First-principles data

1. Ga4Bi3SbS8 [R-3m]: PET-OMat-S (machine-learned potential) Debye temperature (elastic) 228.8 K
2. Al$_{3}$In$_{5}$P$_{8}$ [C2/m, No. 12]: PET-OMat-S (machine-learned potential) Debye temperature (elastic) 256.4 K
3. La$_{8}$PdSn$_{2}$ [C2/m, No. 12]: DFT-PBEsol Debye temperature (elastic) 145.0 K
4. CdSn$_{5}$Te$_{5}$S [Cm, No. 8]: SevenNet-l3i5 (machine-learned potential) Debye temperature (elastic) 159.9 K